{"formula": "ordered Ge0.1Si0.9", "sg": "Cm", "case": "uniaxial strain ε = -2% along [010]", "xc": "Tersoff (force field)", "E_strain [meV atom⁻¹]": 3.481, "tension-positive uniaxial stress [GPa]": -2.723}
{"formula": "cubic perovskite CsCdF3", "sg": "Pm-3m", "case": "+3.6% shear strain between [001] and [110]", "xc": "DFT-PBE", "E_strain [meV atom⁻¹]": 1.560, "τ [GPa]": 0.733}
{"formula": "NaMgSb", "sg": "P4/nmm", "case": "-2.4% biaxial strain in the (001) plane", "xc": "DFT-PBE", "E_strain [meV atom⁻¹]": 6.864, "⟨σ∥⟩ (tension positive) [GPa]": -1.614}
{"formula": "In6PAs4Sb", "sg": "P3m1", "case": "+2.4% uniaxial strain along [0001], other dimensions held", "xc": "DFT-PBE", "E_strain [meV atom⁻¹]": 4.538, "tension-positive uniaxial stress [GPa]": 2.130}
{"formula": "C", "sg": "R-3m", "case": "+1% uniaxial strain along [11-20]", "xc": "r2SCAN+rVV10", "E_strain [meV atom⁻¹]": 2.875, "tension-positive uniaxial stress [GPa]": 10.28}
{"formula": "MoSTe", "sg": "P-3m1", "case": "+3% biaxial strain parallel to (0001)", "xc": "PET-OMAD-S+D3(BJ) (machine-learned potential)", "E_strain [meV atom⁻¹]": 22.10, "⟨σ∥⟩ (tension positive) [GPa]": 6.057}
{"formula": "rock-salt cesium chloride", "sg": "Fm-3m", "case": "uniaxial strain ε = -1% along [110]", "xc": "DFT-PBEsol", "E_strain [meV atom⁻¹]": 0.166, "tension-positive uniaxial stress [GPa]": -0.126}
{"formula": "Hf3Zr3SiC2N3", "sg": "Cm", "case": "+1.6% (001) biaxial strain, out-of-plane dimension fixed", "xc": "PET-OMat-S (machine-learned potential)", "E_strain [meV atom⁻¹]": 9.734, "⟨σ∥⟩ (tension positive) [GPa]": 6.951}
{"formula": "Tl2Ba2CuO6", "sg": "I4/mmm", "case": "+1.5% biaxial strain in the (100) plane", "xc": "PET-OMAD-S (machine-learned potential)", "E_strain [meV atom⁻¹]": 2.950, "⟨σ∥⟩ (tension positive) [GPa]": 1.956}
{"formula": "Pb2HfTiO6", "sg": "I4/m", "case": "+0.8% biaxial strain parallel to (001)", "xc": "PET-MAD-S 1.6+D3(BJ) (machine-learned potential)", "E_strain [meV atom⁻¹]": 1.501, "⟨σ∥⟩ (tension positive) [GPa]": 2.297}
{"formula": "Sr2TiNbO6", "sg": "I4/m", "case": "uniaxial strain ε = +2% along [100]", "xc": "MACE-MPA-0 (machine-learned potential)", "E_strain [meV atom⁻¹]": 3.255, "tension-positive uniaxial stress [GPa]": 4.010}
{"formula": "alpha-magnesium antimonide", "case": "-1.5% biaxial strain parallel to (0001)", "xc": "DFT-r2SCAN", "E_strain [meV atom⁻¹]": 4.285, "⟨σ∥⟩ (tension positive) [GPa]": -1.784}
{"formula": "GaAl5P3As3", "sg": "P3m1", "case": "-2% biaxial strain parallel to (0001)", "xc": "PET-OMat-S (machine-learned potential)", "E_strain [meV atom⁻¹]": 9.480, "⟨σ∥⟩ (tension positive) [GPa]": -3.527}
{"formula": "CdZnS2", "sg": "P3m1", "case": "-1.2% biaxial strain in the (0001) plane", "xc": "DFT-PBE", "E_strain [meV atom⁻¹]": 2.463, "⟨σ∥⟩ (tension positive) [GPa]": -1.317}
{"formula": "Ni6GeSi", "sg": "P4/mmm", "case": "-1% biaxial strain in the (001) plane", "xc": "PET-OMAD-S (machine-learned potential)", "E_strain [meV atom⁻¹]": 2.221, "⟨σ∥⟩ (tension positive) [GPa]": -3.446}
{"formula": "luzonite-type In0.25Ga0.75As", "case": "+2.4% (001) biaxial strain, out-of-plane dimension fixed", "xc": "DFT (LDA)", "remark": "doubtful: it includes the strain energy of another functional's geometry", "E_strain [meV atom⁻¹]": 17.95}
{"formula": "TaNbO5", "sg": "Pmn2_1", "case": "uniaxial strain ε = -1% along [010]", "xc": "DFT (LDA)", "E_strain [meV atom⁻¹]": 1.866, "tension-positive uniaxial stress [GPa]": -4.192}
{"formula": "Ta2NbMoP4", "sg": "P3m1", "case": "+3% biaxial strain in the (0001) plane", "xc": "PET-OMAD-S (machine-learned potential)", "E_strain [meV atom⁻¹]": 18.88, "⟨σ∥⟩ (tension positive) [GPa]": 6.497}
{"formula": "ordered Hf0.25Zr0.75O2", "sg": "Pmm2", "case": "+3% biaxial strain parallel to (010)", "xc": "DFT-PBEsol", "E_strain [meV atom⁻¹]": 17.46, "⟨σ∥⟩ (tension positive) [GPa]": 7.556}
{"formula": "YScGaN3", "sg": "P3m1", "case": "uniaxial strain ε = +1% along [11-20]", "xc": "PET-MAD-S 1.6 (machine-learned potential)", "E_strain [meV atom⁻¹]": 0.707, "tension-positive uniaxial stress [GPa]": 1.774}
{"formula": "TiVGeSi3", "sg": "C2", "case": "-3.6% strain along [100], no Poisson relaxation", "xc": "DFT-PBE", "remark": "doubtful", "E_strain [meV atom⁻¹]": 19.93}
{"formula": "YAlSe3", "sg": "R32", "case": "-2% biaxial strain parallel to (0001)", "xc": "DFT-PBEsol", "E_strain [meV atom⁻¹]": 6.494, "⟨σ∥⟩ (tension positive) [GPa]": -2.146}
{"formula": "In6P3As2Sb", "sg": "P-4m2", "case": "under +4.5% shear between [100] and [001]", "xc": "SevenNet-l3i5 (machine-learned potential)", "E_strain [meV atom⁻¹]": 5.328, "τ [GPa]": 1.306}
{"formula": "Rb2CsScF6", "sg": "I4/m", "case": "-2.4% biaxial strain in the (110) plane", "xc": "DFT-r2SCAN", "E_strain [meV atom⁻¹]": 6.062, "⟨σ∥⟩ (tension positive) [GPa]": -1.810}
{"formula": "ScGaIn2O6", "sg": "R3", "case": "under +5.4% shear between [11-20] and [0001]", "xc": "PET-OMat-S+D3(BJ) (machine-learned potential)", "E_strain [meV atom⁻¹]": 7.171, "τ [GPa]": 3.510}
{"formula": "Pb3SSe2", "sg": "C2/m", "case": "+2.4% biaxial strain parallel to (001)", "xc": "DFT-r2SCAN", "E_strain [meV atom⁻¹]": 7.447, "⟨σ∥⟩ (tension positive) [GPa]": 1.726}
{"formula": "Ba3Ti2SnO9", "sg": "Cmmm", "case": "-2.4% uniaxial strain along [100]", "xc": "r2SCAN+D3(BJ)-ATM", "E_strain [meV atom⁻¹]": 7.103, "tension-positive uniaxial stress [GPa]": -7.311}
{"formula": "ordered Ge2.5Si0.5N4", "sg": "R-3m", "case": "-2.4% (0001) biaxial strain, out-of-plane dimension fixed", "xc": "DFT-PBEsol", "E_strain [meV atom⁻¹]": 24.36, "⟨σ∥⟩ (tension positive) [GPa]": -17.70}
{"formula": "lutetium pyrosilicate", "sg": "Fd-3m", "case": "uniaxial strain ε = -0.5% along [110]", "xc": "DFT-PBEsol", "E_strain [meV atom⁻¹]": 0.337, "tension-positive uniaxial stress [GPa]": -1.807}
{"formula": "arsenic sulfoiodide", "sg": "Pnma", "case": "-1% biaxial strain parallel to (001)", "xc": "PET-OMat-S+D3(BJ) (machine-learned potential)", "E_strain [meV atom⁻¹]": 1.087, "⟨σ∥⟩ (tension positive) [GPa]": -0.623}
{"formula": "NbW2Mo3", "sg": "C2/m", "case": "+1.6% biaxial strain in the (001) plane", "xc": "DFT (LDA)", "remark": "doubtful", "E_strain [meV atom⁻¹]": 11.43}
{"formula": "ordered Hf0.5Ti0.5O2", "sg": "Pc", "case": "-0.8% biaxial strain parallel to (001)", "xc": "DFT-PBEsol", "E_strain [meV atom⁻¹]": 1.485, "⟨σ∥⟩ (tension positive) [GPa]": -2.748}